When AuC2N3 [Cmcm] is calculated with LDA (remark: doubtful: it relaxed to a cell whose proportions differ from the given one's by over 8%; without LO-TO splitting), the highest phonon wavenumber at q = 0 (without LO–TO splitting) is 2426 cm⁻¹.
We ran PET-OMat-S (machine-learned potential) on Au2AgSn [P4/mmm] (remark: without LO-TO splitting) and found that its highest phonon wavenumber at q = 0 (without LO–TO splitting) is 148 cm⁻¹.